Calculated properties

1. RbNaAu2Te2 (Pmma): r2SCAN+rVV10 magnetization M 0.00 μB per atom
2. PbMoF5 (Amm2): r2SCAN magnetization M 0.00 μB per atom